Calculated properties

1. hexagonal Ca5Pb3 intermetallic in P63/mcm, (10-11) surface plane, 13.0 Å film: GGA-PBEsol electronic DOS in a window of about ±0.2 eV centered on the Fermi energy 0.467 states/eV per atom
2. rhombohedral MgYAu4Zn2 intermetallic in R-3m, (11-20) surface plane, 11.2 Å film: BEEF-vdW (remark: doubtful) electronic DOS in a window of about ±0.2 eV centered on the Fermi energy 0.492 states/eV per atom
3. Mg8PdAu2 in Immm, (001) surface, 12.5 Å film: HSEsol electronic DOS in a window of about ±0.2 eV centered on the Fermi energy 0.327 states/eV per atom
4. orthorhombic TaPt intermetallic in Pmma: HSE06 hybrid DFT electronic DOS in a window of about ±0.2 eV centered on the Fermi energy 0.652 states/eV per atom, average band velocity magnitude at E_F 4.430 10⁵ m/s
5. hexagonal ScCuIn intermetallic in P63/mmc, (11-20) surface plane, 6.7 Å film: GGA-PBEsol (remark: doubtful) electronic DOS in a window of about ±0.2 eV centered on the Fermi energy 0.941 states/eV per atom
6. monoclinic titanium nitride Ti6N5 in C2/m, (110) surface plane, 4.3 Å film: GGA-PBEsol electronic DOS in a window of about ±0.2 eV centered on the Fermi energy 0.771 states/eV per atom
7. Ag5Cu in P-3m1, (11-20) surface, 8.5 Å film: optPBE-vdW (remark: doubtful) electronic DOS in a window of about ±0.2 eV centered on the Fermi energy 0.212 states/eV per atom
8. tetragonal Co3Pt2Al intermetallic in P4/mmm: MS0 electronic DOS in a window of about ±0.2 eV centered on the Fermi energy 0.432 states/eV per atom, spin polarization near E_F -9.35 %, maximum spin magnetic moment on a single atom 2.137 μB
9. tantalum ruthenium germanide TaRu3Ge2, film, in (101) orientation,, about 11 Å thick (on the ordered crystal's own axes): r2SCAN meta-GGA electronic DOS in a window of about ±0.2 eV centered on the Fermi energy 0.480 states/eV per atom
10. cubic strontium rhodium arsenide SrRhAs in P213, (001) surface plane, 9.7 Å film: DFT-LDA electronic DOS in a window of about ±0.2 eV centered on the Fermi energy 0.534 states/eV per atom
11. rhombohedral magnesium scandium oxide MgSc2O in R3m, (11-20) surface plane, 8.0 Å film: GGA-PBEsol electronic DOS in a window of about ±0.2 eV centered on the Fermi energy 0.967 states/eV per atom
12. tetragonal NiRb2Br4Cl2 in I4/mmm, (101) surface plane, 17.3 Å film: GGA-PBEsol electronic DOS in a window of about ±0.2 eV centered on the Fermi energy 0.201 states/eV per atom